[r²SCAN] LaOBr, (101)-oriented film, roughly 14 angstroms thick: electron affinity = 0.72 eV
[r2SCAN+D3(BJ)] At (space group Cmce), sheet, 2 layers: electron affinity = 5.00 eV
[HSE06] SrCu2SiS4 (space group I-42m), (100) surface, 6.1 Å film: electron affinity = 3.17 eV
[PBEsol] rhombohedral Sr2NH(10-10) slab (space group R-3m, No. 166), t_film = 5.4 Å: electron affinity = 2.13 eV
[PBEsol] AuAgCa2As2, (11-20)-oriented film, around 9 angstroms thick, outermost silver swapped out for lithium: electron affinity = 3.28 eV
[r²SCAN] Ag2PbBr4 (space group C2/m), (110) surface, 12.7 Å film: electron affinity = 3.49 eV
[HSE06] tetragonal HgBaAsF(100) slab (space group P4/nmm, No. 129), t_film = 4.4 Å: electron affinity = 2.97 eV
[PBEsol] Fr2MoOCl5 (space group I4mm), (100) surface, 10.9 Å film: electron affinity = 4.75 eV
[PBEsol] GaRhSe3, V_Se^0 (next to 1 Ga and 3 Rh) in a sheet, supercell of 20 atoms (remark: doubtful): electron affinity = 4.46 eV
[r2SCAN+SOC] TlInF3 (space group C2/m), (110) surface, 8.4 Å film: electron affinity = 3.12 eV
[WC] tetragonal SrTe2(100) slab (space group I4/mcm, No. 140), t_film = 13.8 Å: electron affinity = 3.76 eV
[HSEsol] orthorhombic VZnO3(001) slab (space group Pnma, No. 62), t_film = 5.0 Å (remark: doubtful: this k-mesh is coarse for a metal): electron affinity = 4.01 eV
[r²SCAN] monoclinic Cd3SSe2(010) slab (space group Cc, No. 9), t_film = 19.1 Å: electron affinity = 4.53 eV
[r2SCAN+rVV10] Pb4O2SBr2 (space group C2/m), (010) surface, 6.1 Å film: electron affinity = 3.53 eV
[HSE06+D3] rhombohedral ordered Hf0.25Zr0.75Se2 (space group R-3m, No. 166), isolated sheet, 3L: electron affinity = 5.13 eV
[r²SCAN] MgTl2Cl4 (space group C2/m), (110) surface, 10.8 Å film: electron affinity = 2.47 eV
[r²SCAN] monoclinic ordered Si0.5Ge0.25Sn0.25(100) slab (space group P2/m, No. 10), 13.3 Å slab, dangling bonds saturated with H: electron affinity = 3.99 eV
[LDA] monoclinic Sb4S2SeTe3 (space group Cm, No. 8), isolated sheet, 2L (remark: doubtful): electron affinity = 5.94 eV
[PBEsol] monoclinic Zn3MgSeTe3(010) slab (space group Cm, No. 8), t_film = 8.5 Å: electron affinity = 3.48 eV
[HSE06+D3] monoclinic ZnPSeS2 (space group C2/m, No. 12), isolated sheet, 1 monolayer: electron affinity = 3.41 eV
[rVV10] rhombohedral Pt2HfS6 (space group R-3, No. 148), isolated sheet, 2L: electron affinity = 4.94 eV
[r²SCAN] HfNb2TiO8 (space group Cmm2), (010) surface, 10.1 Å film: electron affinity = 3.95 eV
[LDA] orthorhombic SnBaS3(001) slab (space group Pnma, No. 62), t_film = 21.8 Å: electron affinity = 3.80 eV
[rev-vdW-DF2] tetragonal AlLiH4(001) slab (space group I41/a, No. 88), t_film = 7.8 Å: electron affinity = 2.31 eV
[LDA] monoclinic K2Se5(010) slab (space group C2/m, No. 12), t_film = 12.4 Å: electron affinity = 3.83 eV
[HISS+SOC] MgCN2, (11-20)-oriented film, roughly 8 angstroms thick: electron affinity = 1.40 eV
[r²SCAN] tetragonal PbCa4Te5(100) slab (space group I4/mmm, No. 139), t_film = 4.5 Å: electron affinity = 2.95 eV
[MS-B86bl] monoclinic Ga2InP3(100) slab (space group C2/m, No. 12), t_film = 11.9 Å: electron affinity = 3.91 eV
[LDA] tetragonal PbCs2Cl2Br2(100) slab (space group I4/mmm, No. 139), t_film = 8.4 Å: electron affinity = 2.80 eV
[r²SCAN] trigonal Zn2BeSe2Te(11-20) slab (space group P3m1, No. 156), t_film = 4.0 Å: electron affinity = 2.85 eV
[r²SCAN] orthorhombic Sb2OS2(110) slab (space group Cmc21, No. 36), t_film = 11.1 Å: electron affinity = 4.01 eV
[PBEsol] monoclinic SnSrS2(001) slab (space group P21/m, No. 11), t_film = 11.8 Å: electron affinity = 2.24 eV